First-principles data

formula	space group	case	theory	remark	result
IrRh	Pmmn	-	LDA	-	electronic density of states near the Fermi level (within about 0.2 eV) 1.099 states/eV per atom
TaRh	-	(001) film, about 11 Å thick ({0001} on the underlying hexagonal axes), with Ir for the outermost Rh	LDA (VWN)	doubtful: the cells may differ in a second way, such as a distortion that only some of them made, so their differences needn't come from the stated change	electronic density of states near the Fermi level (within about 0.2 eV) 0.687 states/eV per atom
CoPt5	P-62m	-	r2SCAN	doubtful	electronic density of states near the Fermi level (within about 0.2 eV) 1.055 states/eV per atom; spin polarisation of the electronic states near the Fermi level -53.89 %
Mg4PdAl	I422	(100) slab, 10.1 Å slab	MS-B86bl	doubtful	electronic density of states near the Fermi level (within about 0.2 eV) 0.446 states/eV per atom
Ti2Pd2Sn	R-3m	(0001) slab, 14.2 Å slab	vdW-DF	-	electronic density of states near the Fermi level (within about 0.2 eV) 0.830 states/eV per atom; spin polarisation of the electronic states near the Fermi level 34.31 %; highest spin moment of any atom 0.707 μB
Hf2Zn3	Cmcm	(001) surface, 8.4 Å film	r2SCAN	-	electronic density of states near the Fermi level (within about 0.2 eV) 1.006 states/eV per atom
ZrNi2Sn	P63/mmc	(11-20) surface, 10.6 Å film	GAM	-	electronic density of states near the Fermi level (within about 0.2 eV) 0.761 states/eV per atom
La2IrPd	Fm-3m	-	r2SCAN+SOC	-	electronic density of states near the Fermi level (within about 0.2 eV) 0.595 states/eV per atom; ⟨v_F⟩ 5.453 10⁵ m/s